Computed values

monoclinic Sn3HfO8 (space group P2, no. 3), H_{i}⁰ center, supercell size: 24 atoms, reference: pure elements
functional: PBEsol
E_f: 0.9 eV